Calculated properties

crystal & symmetry & system & method & result \\
\hline
Sc$_{5}$HfZn$_{6}$ & - & slab model of the (010) surface, ~14 Å thick ({110} of the parent cubic lattice), outermost Sc replaced by Y & DFT-r2SCAN & density of states within about 0.2 eV of the Fermi level 0.909 states/eV per atom \\
NaMg$_{2}$AlS$_{4}$ & I$\bar{4}$2m, no. 121 & In on the Al site (In$_\text{Al}$), sublattice concentration 1/8 & r2SCAN+D3(BJ) & theoretical widest gap near the Fermi level 3.970 eV; theoretical gap between filled and empty levels 3.970 eV \\